First-principles data

Crystal & Case & Method & Remark & Binding energy to a neighboring Nb vacancy (positive = attractive) [eV] \\
\hline
Nb-site Ga in amorphous NbN & mean value over the sites sampled & RPBE on r2SCAN geometries & not checked against measurements; a learned potential made the glass; some hops differ from the host atom's; only 2 sites gave a value; sites were chosen for an easy hop of the host's atom & 0.08 \\